r²SCAN gives GaSb (F4̄3m) ((110)[11̄0] shear loading, all other σ_ij = 0) a minimum eigenvalue of the acoustic tensor at 24.5% shear strain of 6.1 GPa.
r²SCAN predicts that TiAl (P4/mmm) (L1_0 structure, equibiaxial tension in the (100) plane, stress-free along the normal) (remark: run without spin, though a magnetic state lies lower at the highest stress) has a stiffness of the softest long-wavelength acoustic mode at 9% biaxial strain of 15.4 GPa.
r²SCAN gives FeAl (Pm3̄m) ((112)[1̄1̄1] shear loading, all other σ_ij = 0) (remark: a lower, probably false magnetic state was set aside; run without spin, though a magnetic state lies lower at the highest stress) a minimum eigenvalue of the acoustic tensor at 7% shear strain of 69.9 GPa.
r²SCAN predicts that Au (Fm-3m) (in tension along [100], other stresses relaxed) (remark: past the first instability in r2SCAN) has a minimum eigenvalue of the acoustic tensor at 7.5% tensile strain of -0.9 GPa.